Simulation summary

amorphous In-Ga oxide (In:Ga = 2:1), In atom (bonded to 5 O; to 6 O without the defect; 3.65 Å from the defect) at an O vacancy holding one H (charge +1; as H on metal; the missing O was bonded to 2 In and 2 Ga; nearest metals Ga at 1.8 Å, Ga at 2.6 Å, In at 2.7 Å, Ga at 3.5 Å and Ga at 3.5 Å) / HSE06 on r²SCAN geometries (remark: such values missed their lab check, which had only other elements; a learned potential made the glass; includes a lasting rearrangement of the glass) / quadrupole coupling C_Q of ¹¹⁵In: -293 MHz
amorphous indium zinc oxide with an atomic In:Zn ratio of 5:1, In atom (bonded to 6 O; to 7 O without the defect; 2.91 Å from the defect) at interstitial H (charge +1; as a hydroxyl; nearest metals Zn at 2.5 Å, In at 2.6 Å, In at 2.7 Å, In at 2.9 Å and In at 3.1 Å) / LAK on r²SCAN geometries (remark: such values missed their lab check, which had only other elements; a learned potential made the glass; the sign means little, as η is near 1) / quadrupole coupling C_Q of ¹¹⁵In: -244 MHz